| Formula | System | Theory | Remark | Bader charge of the attacked Ta [e] | Bader charge of the leaving N [e] | Bader charge of the molecule's Cl [e] | Bader charge of the transferred H [e] |
|---|---|---|---|---|---|---|---|
| amorphous Ta3N5 | reaction Ta-N + HCl → Ta-Cl + H-N of one molecule with one Ta-N bond, at one 1.97 Å bond picked for a low transition state, with the attacked Ta bonded to 5 N, and the leaving N to 3 Ta at angles of 100° and 135° to the bond, in the product | r²SCAN+rVV10 | a learned potential made the glass; other bonds change too; the molecule falls apart with no barrier; the attacked bond doesn't fully break | 2.59 | -1.51 | -0.59 | 0.46 |